- RuTi [Pm-3m], Rh substitutional on Ti (Rh_Ti), chemical-potential range limited by precipitation of the pure elements or by vacancies forming spontaneously, without other compounds as competing phases: RPBE on r²SCAN geometries (remark: not checked against measurements) defect formation energy of dissolved Rh, Ru-rich chemical potentials, bulk Rh reference 0.91 eV, defect formation energy of dissolved Rh, Ti-rich chemical potentials, bulk Rh reference 2.39 eV
- Ta-site In in amorphous TaB2, average over sites: PBEsol on r²SCAN geometries (remark: not checked against measurements; a learned potential made the glass) substitutional formation energy referenced to bulk In and bulk Ta 3.99 eV
- diamond cubic Si [Fd-3m], Au on Si's site next to interstitial C, net spin 2 μB at charge +1 and 1 μB at charge 0: r2SCAN (remark: the same atoms are lower as another defect; the spin is unsure; this method missed its lab check) ε(+/0) − E_v 0.01 eV, E_c − ε(+/0) 0.76 eV
- Ti2AlN [P6_3/mmc], MAX phase, shear on the (0001) plane in the [2-1-10] direction, all other stress components relaxed: r2SCAN separation of the titanium–aluminum neighbours most extended by the load when sheared to 0% strain 2.822 Å, separation of the titanium–aluminum neighbours most extended by the load when sheared to 1.4% strain 2.843 Å, separation of the titanium–aluminum neighbours most extended by the load when sheared to 3.5% strain 2.878 Å, separation of the titanium–aluminum neighbours most extended by the load when sheared to 7% strain 2.948 Å, separation of the titanium–aluminum neighbours most extended by the load when sheared to 10.5% strain 3.032 Å, separation of the titanium–aluminum neighbours most extended by the load when sheared to 12.2% strain 3.080 Å